DFT results

compound  space group  theory  result
Mn2TaGe  I4/mmm  r²SCAN  magnitude of m_s(Mn) with SOC 3.43 μB
Li3RhPa2Se6  C2/m  r²SCAN  magnitude of m_s(Rh) with SOC 0.17 μB; magnitude of m_s(Pa) with SOC 0.65 μB; net spin magnetic moment including spin–orbit interaction 1.86 μB per formula unit